DFT results

Q: What does r2SCAN+U give for Li2Mn3Si3O10 in C2/c?
A: The largest atomic moment is 4.25 μB, the magnetisation is 0.00 T and the lead of parallel spins over the best other order is -16 meV per magnetic atom.

Q: What does r2SCAN+rVV10 give for La3Zn2Sn2 in Immm?
A: The largest atomic moment is 0.21 μB, the magnetisation is 0.00 T, the size of the spin polarisation at Fermi level is 0.00 % and the lead of parallel spins over the best other order is -11 meV per magnetic atom.

Task: estimate the r²SCAN result for Ba3InCrO6 (barium indium chromium oxide) in R-3c.
Answer: largest atomic moment 2.42 μB, magnetisation 0.00 T and lead of parallel spins over the best other order -8 meV per magnetic atom

Q: What does r²SCAN give for Pb8Ge7VF48 in P-1 (remark: the magnetic order is undecided)?
A: The largest atomic moment is 0.76 μB, the magnetisation is 0.01 T and the lead of parallel spins over the best other order is 0.0 meV per magnetic atom.

Task: estimate the r2SCAN+D4 result for AlO(HNO3)13(XeF2)16(NO3)2(OH)·H2O in Cm (remark: the magnetic order is undecided).
Answer: largest atomic moment 0.72 μB, magnetisation 0.01 T and size of the spin polarisation at Fermi level 100 %

Q: What does PBEsol give for FeCo3B4 (iron cobalt boride) in Pm?
A: The largest atomic moment is 0.81 μB, the magnetisation is 0.17 T, the size of the spin polarisation at Fermi level is 55 % and the lead of parallel spins over the best other order is 8 meV per magnetic atom.

Task: estimate the r²SCAN result for ScTi2N2 (scandium titanium nitride) in P-3m1.
Answer: largest atomic moment 0.29 μB, magnetisation 0.00 T, size of the spin polarisation at Fermi level 0.00 % and lead of parallel spins over the best other order -7.5 meV per magnetic atom

Task: estimate the r²SCAN result for Ba2MnRuO6 (barium manganese ruthenium oxide) in R-3m (remark: the magnetic order is undecided).
Answer: largest atomic moment 2.43 μB, magnetisation 0.09 T and lead of parallel spins over the best other order -81 meV per magnetic atom